DFT results

## SrAlGe [P-6m2]
r2SCAN results
average volume per atom: 25.4 Å³/atom

## CdAlBO4 [I-4]
r2SCAN results
average volume per atom: 11.3 Å³/atom

## RbNiMoF6 [F-43m]
r²SCANh results
average volume per atom: 14.9 Å³/atom

## KZn4TlSb4 [Pmc21]
r2SCAN results
average volume per atom: 27.1 Å³/atom

## Cs3In8Pb [I-4m2]
r2SCAN results
average volume per atom: 37.6 Å³/atom

## MgH2SO4F2 [P21/m]
HSE06+D3 results
average volume per atom: 11.7 Å³/atom

## GeNCl [Pca21]
r²SCAN+D4 results
average volume per atom: 19.7 Å³/atom

## NaLiGeS3 [P31]
r²SCAN+rVV10 results
average volume per atom: 22.2 Å³/atom

## U2CoOs [C2], spin-paired calculation
r2SCAN results
average volume per atom: 16.7 Å³/atom

## PbPt2O6 [Pmn21], spin-paired calculation
r2SCAN results
average volume per atom: 13.0 Å³/atom

## Bi2SeSF2 [P4/nmm]
HSE06+D3 results
average volume per atom: 17.9 Å³/atom

## HfNiB [F-43m]
PBE results
average volume per atom: 13.3 Å³/atom